Simulation summary

YPbPS [No. 123], neutral S interstitial (Sᵢ), 32-atom cell, chemical potentials of the pure elements; PET-OMAD-S (machine-learned potential); E_form 0.98 eV